Computed values

alpha-Li2IrO3 (C2/m) by r2SCAN+rVV10 → magnetic moment 0.0 μ_B/atom
Ir(SH)Se (P3m1), 193Ir Mössbauer effect by r2SCAN+rVV10 → quadrupole splitting ΔEQ of Ir 2.06 mm/s, principal EFG component Vzz at the Ir site 13.3 ×10²¹ V/m², iridium electric field gradient (EFG) asymmetry parameter 0.00
MnRhSbO6 (C2/c) by r2SCAN+U → principal EFG component Vzz at the Sb site 5.72 ×10²¹ V/m², antimony electric field gradient (EFG) asymmetry parameter 0.41, magnitude of CQ(Sb) 75.2 MHz, highest-frequency Sb NQR line 21.9 MHz
BiMnCr2O8 (Cmmm) by HSE06 → calculated E_gap 0.7 eV
cubic barium zirconium oxide, Ba antisite on the Zr site, in the growth that favours it most by r2SCAN with HSE06 band edges (remark: further charges may be stable) → formation energy at the VBM for charge state +2 3.15 eV, formation energy at the VBM for charge state +1 4.49 eV, formation energy at the VBM for charge state 0 4.40 eV, formation energy at the VBM for charge state -2 7.22 eV
rhombohedral GeTe(11-20) contacted by Pd2Ge(11-21) by r2SCAN+rVV10 with HSE06 band edges (remark: this method failed a lab check: a barrier's change between two metals on one substrate) → Schottky barrier to the valence band -0.12 eV
PbFe4As10O22 (P-1) by r2SCAN with spin–orbit coupling → magnetic anisotropy energy density 0.12 MJ/m³, E_MCA 0.099 meV per magnetic atom
Ta8Au (I4/mmm) by r²SCAN → principal EFG component Vzz at the Au site 7.13 ×10²¹ V/m², gold electric field gradient (EFG) asymmetry parameter 0.00, magnitude of CQ(Au) 94.4 MHz, highest-frequency Au NQR line 47.2 MHz